Te (space group C2/m) | PBE+D3(BJ) | smallest separation between any tellurium atom and another atom: 3.122 Å